{"compound": "monoclinic hafnium oxide", "space_group": "No. 14", "system": "substitutional P impurity at the Hf site, charge -1, P relaxed off the site", "method": "GGA-PBEsol", "d(P–O) for the nearest O atom among the neighbours of P and of its original site [angstrom]": 1.66, "k_stretch(P–O) for the O closest to P among those adjacent to it or to its initial site [eV/Å²]": 13.8, "P–O distance for the 2nd nearest O atom among the neighbors of P and of its initial site [angstrom]": 1.67, "spring constant for stretching between phosphorus and the 2nd closest oxygen atom adjacent to it or to its initial position [eV/Å²]": 12.5, "phosphorus–oxygen separation (3rd closest O atom neighbouring P or its initial position) [angstrom]": 1.71, "longitudinal spring constant between phosphorus and its 3rd nearest oxygen atom among the neighbors of its relaxed and initial positions [eV/Å²]": 10.5}
{"compound": "α-Al2O3", "space_group": "R-3c", "system": "P on Al's site, neutral", "method": "r²SCAN", "P–O distance to the 3 nearest O neighbors [angstrom]": 1.72, "P–O stretching force constant for the 3 nearest O neighbors [eV/Å²]": 7.2, "4th to 6th shortest P–O interatomic distance [angstrom]": 2.40, "bond-stretching force constant k between P and its 4th through 6th closest O atoms [eV/Å²]": 1.5}
{"compound": "rhombohedral ZnInGaO₄ (indium gallium zinc oxide)", "space_group": "No. 160", "system": "substitutional P impurity at the In site, ordered model, charge +2", "method": "HSE", "remark": "its small supercell probably lowers the symmetry", "6th shortest P–O interatomic distance [angstrom]": 1.80, "P–O stretching force constant for the 6th nearest O atom [eV/Å²]": -0.8}
{"compound": "periclase (magnesium oxide)", "system": "P interstitial, charge +3", "method": "r²SCAN", "P–O distance to the 3 nearest O neighbors [angstrom]": 1.61, "P–O stretching force constant for the 3 nearest O neighbors [eV/Å²]": 22.2, "nearest-neighbor P–Mg distance [angstrom]": 2.18, "spring constant for stretching between phosphorus and the closest magnesium atom [eV/Å²]": 18.3}
{"compound": "bixbyite In2O3", "space_group": "Ia-3", "system": "P on O's site, charge +1, P relaxed off the site", "method": "r²SCAN", "d(P–O) for the nearest O atom among the neighbours of P and of its original site [angstrom]": 1.69, "k_stretch(P–O) for the O closest to P among those adjacent to it or to its initial site [eV/Å²]": 18.0, "d(P–In) for the nearest In atom among the neighbours of P and of its original site [angstrom]": 2.34, "k_stretch(P–In) for the In closest to P among those adjacent to it or to its initial site [eV/Å²]": 13.4, "P–In distance for the 2nd to 3rd nearest In atoms among the neighbors of P and of its initial site [angstrom]": 2.53, "spring constant for stretching between phosphorus and each of the 2nd through 3rd closest indium atoms adjacent to it or to its initial position [eV/Å²]": 6.9}